Computed values

Compound & Symmetry & Method & Calculated excess of the least direct gap over the band gap by DD-RSH-CAM [eV] \\
\hline
defect chalcopyrite Ga$_{2}$ZnTe$_{4}$ & No. 82 & DD-RSH-CAM with spin-orbit coupling & 0.11 \\
stannite CuZn2InS4 & I-42m & DD-RSH-CAM with spin-orbit coupling & 0.00 \\
delafossite CuScO2 & R-3m & DD-RSH-CAM with spin-orbit coupling & 0.12 \\
MgCN2 & R-3m & DD-RSH-CAM & 0.57 \\
orthorhombic ZnSiN$_{2}$ & - & DD-RSH-CAM with spin-orbit coupling & 0.37 \\
scheelite-type HfGeO$_{4}$ & - & DD-RSH-CAM with spin-orbit coupling & 0.05 \\
YSbO$_{4}$ & No. 2 & DD-RSH-CAM with spin-orbit coupling & 0.08 \\
Hf$_{3}$Y$_{4}$O$_{12}$ & No. 2 & DD-RSH-CAM with spin-orbit coupling & 0.00 \\
VMg$_{2}$N$_{3}$ & No. 36 & DD-RSH-CAM & 0.39 \\
fergusonite LuNbO4 & C2/c & DD-RSH-CAM with spin-orbit coupling & 0.11 \\
TaLi$_{7}$O$_{6}$ & No. 146 & DD-RSH-CAM with spin-orbit coupling & 0.21 \\
spinel MgY$_{2}$Te$_{4}$ & - & DD-RSH-CAM with spin-orbit coupling & 0.00 \\
MoMg$_{3}$N$_{4}$ & No. 31 & DD-RSH-CAM with spin-orbit coupling & 0.06 \\
Zn$_{4}$OSe$_{3}$ & No. 215 & DD-RSH-CAM with spin-orbit coupling & 0.00 \\
Al5As3Se3 & Cm & DD-RSH-CAM with spin-orbit coupling & 0.11 \\
C$_{5}$N$_{6}$ & No. 154 & DD-RSH-CAM & 0.02 \\
Li$_{2}$KAs & No. 59 & DD-RSH-CAM with spin-orbit coupling & 0.00 \\
ordered CdSiAs$_{0.5}$P$_{1.5}$ & No. 5 & DD-RSH-CAM with spin-orbit coupling & 0.00 \\
sillenite TiBi$_{12}$O$_{20}$ & - & DD-RSH-CAM with spin-orbit coupling & 0.36 \\
Lu$_{2}$BaO$_{4}$ & No. 62 & DD-RSH-CAM with spin-orbit coupling & 0.00 \\
ordered In$_{0.75}$Al$_{0.25}$N & No. 31 & DD-RSH-CAM with spin-orbit coupling & 0.00 \\
Cs$_{2}$TeS$_{2}$ & No. 36 & DD-RSH-CAM with spin-orbit coupling & 0.03 \\
ordered Mg$_{0.8}$Zn$_{0.2}$O & No. 12 & DD-RSH-CAM with spin-orbit coupling & 0.21 \\
Ga$_{3}$Sc$_{2}$Y$_{3}$O$_{12}$ garnet & - & DD-RSH-CAM with spin-orbit coupling & 0.00 \\